First-principles data

orthorhombic Ag<sub>6</sub>ZnSn (space group #25) was studied in PBE+D3, where its density of states within about 0.4 eV of the Fermi level equals 0.287 states/eV per atom.

Within r2SCAN+D3(BJ), a neutral vacancy on the Se sublattice (V<sub>Se</sub>) (site 1 of 4) in 4H-NbSe<sub>2</sub> (36 atoms/cell) (remark: doubtful) is found to have a density of states within about 0.4 eV of the Fermi level of 0.646 states/eV per atom.

rhombohedral Mg<sub>3</sub>CdPb<sub>2</sub>O<sub>8</sub> (space group #166) was studied in LDA (remark: doubtful), where its density of states within about 0.4 eV of the Fermi level equals 0.049 states/eV per atom.

A neutral Se vacancy (next to 2 Mo and 1 W) in WMo3Se3Te5 (space group Pm) (24-atom cell) was studied in PBE+D3(BJ), where its density of states within about 0.4 eV of the Fermi level equals 0.373 states/eV per atom.

Within SCAN, a neutral C vacancy (next to 5 Nb and 1 Ta) in TaNb2C3 (space group I4/mmm) (30-atom cell) is found to have a density of states within about 0.4 eV of the Fermi level of 0.357 states/eV per atom.

Within PBE, a neutral interstitial C atom (C<sub>i</sub>) in monoclinic Ta<sub>5</sub>NbN<sub>6</sub> (space group #6) (24 atoms/cell) is found to have a density of states within about 0.4 eV of the Fermi level of 0.153 states/eV per atom.

Within PBE, orthorhombic Y<sub>2</sub>Ni<sub>8</sub>GaAl (space group #65) is found to have a density of states within about 0.4 eV of the Fermi level of 0.654 states/eV per atom.

Within LAK, a neutral In vacancy (4-fold site) in In2AlNSb2 (space group P3m1) (24-atom cell) is found to have a density of states within about 0.4 eV of the Fermi level of 0.257 states/eV per atom.

A neutral H interstitial in CsCl-type LiHg (space group Pm-3m) (32-atom cell) was studied in AM05, where its density of states within about 0.4 eV of the Fermi level equals 0.279 states/eV per atom.

Within r2SCAN, hexagonal Y<sub>3</sub>ScB<sub>8</sub> (space group #191) is found to have a density of states within about 0.4 eV of the Fermi level of 0.292 states/eV per atom and an energy of mixing from YB2 and ScB2 in the P6/mmm structure of 20.55 meV/atom.

A two-dimensional structure of NbSSe was studied in r2SCAN (remark: doubtful: the average over energy may be far from the value at the Fermi level itself, and can even change the other way), where its density of states within about 0.4 eV of the Fermi level equals 0.687 states/eV per atom.

Within PBEsol, a neutral vacancy on the Ta sublattice (V<sub>Ta</sub>) in cubic TaC (32 atoms/cell) is found to have a density of states within about 0.4 eV of the Fermi level of 0.311 states/eV per atom.

Within WC, B11 TiAg (space group #129) is found to have a density of states within about 0.4 eV of the Fermi level of 0.551 states/eV per atom.

Within r2SCAN, orthorhombic NbTi<sub>3</sub>C<sub>4</sub> (space group #47) is found to have a density of states within about 0.4 eV of the Fermi level of 0.225 states/eV per atom.

Within PBEsol, Pt substituting for Pd (next to 3 Li, 1 Na and 8 Pd) in NaLiPd6 (space group C2/m) (under +2% of biaxial strain in the (001) plane ({101} on the underlying tetragonal axes), 16.7% Pt) is found to have a density of states within about 0.4 eV of the Fermi level of 0.978 states/eV per atom.

Within PBE, substitutional Bi on the Si site (Bi<sub>Si</sub>) (next to 4 Mo, 2 Si and 4 W) in orthorhombic W<sub>2</sub>Mo<sub>3</sub>Si<sub>3</sub> (space group #72) (dopant: Bi, 16.7%) is found to have a density of states within about 0.4 eV of the Fermi level of 0.653 states/eV per atom.

Within PBE+D3(BJ), trigonal ZrSnS<sub>2</sub>Te<sub>2</sub> (space group #156) is found to have a density of states within about 0.4 eV of the Fermi level of 0.297 states/eV per atom.

tetragonal LaIrSi<sub>3</sub> (space group #107) was studied in optB88-vdW, where its density of states within about 0.4 eV of the Fermi level equals 0.322 states/eV per atom.

A neutral vacancy on the C sublattice (V<sub>C</sub>) (next to 5 Al) in rhombohedral Al<sub>4</sub>Zr<sub>2</sub>C<sub>5</sub> (space group #166) (33 atoms/cell) was studied in BLYP, where its density of states within about 0.4 eV of the Fermi level equals 0.085 states/eV per atom.

Within PBEsol, La substituting for Sr in SrCaC2As4 (space group Pmmm) (1 in 4) is found to have a density of states within about 0.4 eV of the Fermi level of 0.273 states/eV per atom.

Substitutional As on the Si site (As<sub>Si</sub>) (next to 5 Si and 5 Ti) in monoclinic Ti<sub>2</sub>GeSi<sub>3</sub> (space group #5) (dopant: As, 8.33%) was studied in LDA, where its density of states within about 0.4 eV of the Fermi level equals 0.340 states/eV per atom.

Within PBE, the neutral Pt self-interstitial (Pt<sub>i</sub>) in trigonal PtCuAl<sub>3</sub> (space group #164) (30 atoms/cell) is found to have a density of states within about 0.4 eV of the Fermi level of 0.213 states/eV per atom.

A neutral vacancy on the Zr sublattice (V<sub>Zr</sub>) in D019 ZrNi<sub>3</sub> (24 atoms/cell) was studied in AM05, where its density of states within about 0.4 eV of the Fermi level equals 1.161 states/eV per atom.

A neutral vacancy on the Mo sublattice (V<sub>Mo</sub>) (site 2 of 2) in trigonal WMoN<sub>2</sub> (space group #156) (32 atoms/cell) was studied in LDA, where its density of states within about 0.4 eV of the Fermi level equals 0.351 states/eV per atom.

LaNiSi (space group I41md) was studied in PBE, where its density of states within about 0.4 eV of the Fermi level equals 0.800 states/eV per atom.

Within PBE+D3(BJ), AuCuSn2 (space group P-6m2) (remark: doubtful) is found to have a density of states within about 0.4 eV of the Fermi level of 0.311 states/eV per atom.

Within r2SCAN, tetragonal InLiO (space group #123) is found to have a density of states within about 0.4 eV of the Fermi level of 0.140 states/eV per atom.

Substitutional Ga on the Co site (Ga<sub>Co</sub>) in tetragonal Mo<sub>2</sub>Co<sub>2</sub>Ni (space group #139) (1 out of 10) was studied in PBEsol, where its density of states within about 0.4 eV of the Fermi level equals 1.147 states/eV per atom, its spin polarisation near the Fermi level equals -38.69 %, its net spin moment of the cell equals 10.21 μB and its largest spin moment on one atom equals 1.024 μB.

Within rev-vdW-DF2, a neutral Mo antisite on the Se site (Mo<sub>Se</sub>) (site 3 of 3) in trigonal NbMoSSe<sub>3</sub> (space group #156) (24 atoms/cell) is found to have a density of states within about 0.4 eV of the Fermi level of 0.296 states/eV per atom.

Within revTPSS, a neutral vacancy on the S sublattice (V<sub>S</sub>) (site 3 of 4) in hexagonal TaW<sub>2</sub>MoS<sub>8</sub> (space group #187) (36 atoms/cell) is found to have a density of states within about 0.4 eV of the Fermi level of 0.186 states/eV per atom.

Substitutional As on the Si site (As<sub>Si</sub>) in orthorhombic SiGe (space group #45) (dopant: As, 12.5%) was studied in RPBE, where its density of states within about 0.4 eV of the Fermi level equals 0.247 states/eV per atom.

tetragonal RuCo<sub>5</sub>Al<sub>6</sub> (space group #123) was studied in LAK, where its density of states within about 0.4 eV of the Fermi level equals 0.267 states/eV per atom.